MgIn2SnN4 (Pmm2, No. 25) by DFT-PBEsol → calculated band-gap energy 0.00 eV
In5SbTe9 (P31m) by HSE06+D3(BJ) → calculated band-gap energy 0.00 eV
Y4SeO2 (R-3m, No. 166), +1% biaxial strain in the (11-20) plane by DFT-HSE06 → calculated band-gap energy 0.00 eV
Ni3CuAl2 (P3m1, No. 156) by DFT-HSE06 → calculated band-gap energy 0.00 eV
Ti8Ni (I4/mmm, No. 139), at 12 GPa by SOGGA11 → calculated band-gap energy 0.00 eV
AuNbS3 (P21/m) by r2SCAN+D3(BJ) → calculated band-gap energy 0.18 eV
Cs2NiF5 (P4/mmm, No. 123) by DFT-HSE06 → calculated band-gap energy 3.75 eV
TeAsI (P3m1, No. 156) by DD-r2SCANH → calculated band-gap energy 1.39 eV
Cu2ZnSnS3Se (Cc, No. 9) by DFT-PBEsol → calculated band-gap energy 0.00 eV
C8H10N2 (P2_1/c, No. 14) by HSE06+D3(BJ) → calculated band-gap energy 7.76 eV
thortveitite-type indium germanate (C2/m, No. 12) by vdW-DF-cx → calculated band-gap energy 1.70 eV [expt.: band gap = 4.43 eV]
MgAg2SnS4 (P-42m, No. 111) by DFT-r2SCAN → calculated band-gap energy 0.94 eV
FePdSb (P4/nmm, No. 129) by DFT-r2SCAN → calculated band-gap energy 0.00 eV
Cr2ZrTi2CN4 (Imm2, No. 44) by DFT-HSE06 → calculated band-gap energy 0.00 eV
VBr2I (Ama2, No. 40), spins parallel by rev-vdW-DF2 → calculated band-gap energy 0.00 eV
Lu2Pd3ZnSi4 (P-4m2) by DFT-PBEsol → calculated band-gap energy 0.00 eV